Calculated properties

r2SCAN on r2SCAN+rVV10 geometries predicts that a free-standing (101) film of 5 cation layers cut from tetragonal (P42/nmc) ZrO2 (indexed on a 3.6 × 3.6 × 5.2 Å cell, with 3 H2O taken up on each face per 45 Å² cell) (remark: not checked against measurements; sensitive to the arrangement of H) has a magnitude of the difference between its faces' vacuum levels of 0.00 eV.
PBEsol on r2SCAN+rVV10 geometries predicts that a free-standing Hf0.5Zr0.5O2 slab (parent phase: monoclinic P21/c, orientation: (111), cation layers: 5) (layered Hf/Zr ordering, 1 adsorbed HF per face, 49 Å² surface cell) (remark: not checked against measurements; sensitive to the arrangement of H) has a magnitude of the difference between its faces' vacuum levels of 0.02 eV.
LDA on r2SCAN+rVV10 geometries predicts that a free-standing (110) film of 8 cation layers cut from monoclinic (P21/c) HfO2 (with 5 H2O taken up on each face per 38 Å² cell) (remark: not checked against measurements; some molecules are loosely bound and turn easily; sensitive to the arrangement of H) has a magnitude of the difference between its faces' vacuum levels of 0.01 eV.
r2SCAN on r2SCAN+rVV10 geometries predicts that a free-standing (0001) film of 6 cation layers cut from α (corundum, R-3c) Ga2O3 (indexed on a 5.0 × 5.0 × 13.4 Å cell, with 1 HF taken up on each face per 22 Å² cell) (remark: not checked against measurements; sensitive to the arrangement of H) has a magnitude of the difference between its faces' vacuum levels of 0.00 eV.